Calculated properties

We ran r2SCAN+rVV10 on SbClF3 in Pm, monoclinic and found that its volume is 19 Å³/atom. When C4H11AuBIN2 in P-1, triclinic is calculated with r2SCAN+rVV10, the elastic constant (C24) is 11.0 GPa, the elastic constant (C25) is -3.0 GPa, the elastic constant (C26) is -5.1 GPa, the elastic constant (C34) is 2.5 GPa, the elastic constant (C35) is -1.8 GPa and the elastic constant (C36) is -3.2 GPa.